[DFT-r2SCAN] La2BaO4 (Cmcm): ΔHf = -3.4 eV atom⁻¹
[r2SCAN+rVV10] Tl4CO3ICl (Pmm2): net magnetic moment μ = 0.0 μB/atom
[evGW0 from PBE] CaSnB2O6 (R-3): Eg^dir (evGW₀) = 7.42 eV
[DFT-PBE] VSi2O6 (P42/mnm): D_calc = 4.32 g/cm^3, energy above the convex hull of competing phases = 177 meV per atom, crystal binding energy relative to isolated atoms = 6.16 eV atom⁻¹
[r2SCAN+rVV10 with independent particles and HSE06's gap, where absorption reaches 1 per μm] Ag2KBS3 (P2/c), gap: HSE06, wavelength: 589, thickness: 500: E(α = 1 μm⁻¹) = 3.09 eV
[r2SCAN+rVV10] Mn2CsAsPo (P4/mmm): D_calc = 5.88 g/cm^3, energy above the convex hull of competing phases = 11 meV per atom, crystal binding energy relative to isolated atoms = 3.31 eV atom⁻¹
[r2SCAN+U] Pa4CoY2O14 (C2/m): net magnetic moment μ = 0.0 μB/atom
[DFT-PBE] CuGdBaSe3 (Cmcm): D_calc = 6.19 g/cm^3, energy above the convex hull of competing phases = -63 meV per atom, crystal binding energy relative to isolated atoms = 4.43 eV atom⁻¹
[r2SCAN+rVV10] PdBr2 (R-3m): E_AFM − EFM at the same geometry = -31.9 meV per magnetic atom, shift in FM stabilisation energy relative to antiparallel order for each 1% of volume expansion = 3.05 meV per magnetic atom, relative volume excess of the ferromagnetic state over the antiparallel spin state = 2.15 %, ratio of local moment magnitudes in the ferromagnetic state to those in the antiferromagnetic state = 1.03, percentage loss of antiferromagnetic stabilisation energy (vs FM) under 1% tensile volumetric strain = 9.6 %, E_↑↑ − E_↑↓ with the same cell and atomic positions for both spin configurations = 32 meV per magnetic atom
[r2SCAN+U] Cr2K2O5 (C2/m): D_calc = 3.33 g/cm^3, energy above the convex hull of competing phases = 122 meV per atom
[DFT-r2SCAN] MgCoO3 (R-3): D_calc = 4.67 g/cm^3, energy above the convex hull of competing phases = 52 meV per atom, crystal binding energy relative to isolated atoms = 4.83 eV atom⁻¹
[DFT-r2SCAN] BaThBr6 (Pmma): theoretical bandgap energy = 3.0 eV
[LDA against the same mixture] Ni2KS3 (R-3m), compare: mixture: E(compound) − E(competing-phase mixture) in DFT-LDA = 11 meV per atom
[r2SCAN+U] FeNa2Cl4 (I41/amd): altermagnetic (AM) stabilisation energy ΔE = min(E_non-AM) − min(EAM) = 0.4 meV per magnetic atom, average altermagnetic spin splitting = 0.026 eV, largest altermagnetic splitting between spin-up and spin-down bands = 0.17 eV
[DFT-PBE] ZrBaF6 (R-3): ΔHf = -3.8 eV atom⁻¹
[DFT-r2SCAN] AlMgCsF6 (Imma): V/N = 14 Å^3/atom
[DD-r2SCANH with spin-orbit coupling] AuRbBr2 (I-42m): theoretical bandgap energy = 4.2 eV
[DFT-r2SCAN] NiFe3Y2Ge2Si2 (C2): net magnetic moment μ = 0.8 μB/atom
[r2SCAN+rVV10] VNbCs2Br6 (P-3m1): net magnetic moment μ = 0.6 μB/atom
[DFT-HSE06] SnZrCl6 (P31c): theoretical smallest direct band-gap energy Eg,dir = 3.87 eV
[DFT-HSE06] YKCs2Br6 (P21/c): theoretical smallest direct band-gap energy Eg,dir = 5.79 eV
[DFT-r2SCAN] Fe3Mn3GeP2 (P-6): D_calc = 7.26 g/cm^3, energy above the convex hull of competing phases = -18 meV per atom, crystal binding energy relative to isolated atoms = 4.24 eV atom⁻¹, electronic density of states at the Fermi level N(EF) = 0.27 per eV per atom
[DFT-r2SCAN] Y2In (P63/mmc): ΔHf = -0.5 eV atom⁻¹
[DFT-r2SCAN] BaSrYRuO6 (F-43m): ΔHf = -2.7 eV atom⁻¹
[DFT-r2SCAN] VNa2KO4 (Pmn21): net magnetic moment μ = 0.0 μB/atom
[DFT-r2SCAN] CdRuZr2 (Fm-3m): B0 = 141 GPa
[DFT-PBE] Ga3Co4Mn (Im-3m): net magnetic moment μ = 0.5 μB/atom
[DFT-r2SCAN] ZnLi2Ge2Si2 (I-4): net magnetic moment μ = 0.0 μB/atom
[DFT-PBE] Ru2NbTi (R-3m): net magnetic moment μ = 0.0 μB/atom
[r2SCAN+U] VO (Cmcm): max. atomic moment = 2.12 Bohr magnetons, magnetization = 0.00 T, magnetic energy difference ΔE = E_other − EFM (lowest-energy other order) = -503 meV per magnetic atom
[r2SCAN+rVV10] SrCsCl3 (Imma): D_calc = 3.12 g/cm^3, energy above the convex hull of competing phases = 22 meV per atom, crystal binding energy relative to isolated atoms = 4.02 eV atom⁻¹
[DFT-r2SCAN] SnIr2SrSi (P4/nmm): V/N = 19 Å^3/atom